DFT results

Compound	Space group	Functional	Electric field gradient (EFG) Vzz at iridium nuclei [×10²¹ V/m²]	Ir quadrupolar asymmetry parameter ηQ	Size of the Ir NMR quadrupolar coupling CQ [MHz]	Highest ν_NQR(Ir) [MHz]
monoclinic Y2IrSn	P2_1/m, monoclinic	r²SCAN	-38.0	0.67	750	402